DFT results

Task: estimate the DD-PBE0 on HSE06 geometries result for the Sr–W complex (Sr_Hf–W_Hf) in baddeleyite-type hafnium oxide (charge -2, spin 1, about C1 symmetry, nucleus: W with 7 O at 1.95 to 2.24 Å, part of the defect and with the most spin) (remark: transition-metal guests' couplings missed their lab check; the orbital term is left out, and may be large; the isotropic part lacks core polarization).
Answer: axial ¹⁸³W hyperfine coupling b (A∥ = a + 2b) 10.1 MHz

Task: estimate the rev-vdW-DF2 result for the band of the Si-N stretch of N bonded to two C and Si (mixed with the symmetric N-C stretch of CH3 bonded to N; motion of the slab's own bonds; one mode per cell) at the reacting site after the step SiMe3(NMe2) → SiMe3* + NMe2* on dehydroxylated α-quartz SiO2(0001) with a siloxane-bridge termination (in-plane cell area of 1.4 nm²) (remark: not checked against measurements; the product may have lower forms; less sure, as it couples to atoms that were held).
Answer: infrared intensity (per cell, field normal to the surface) 15 km/mol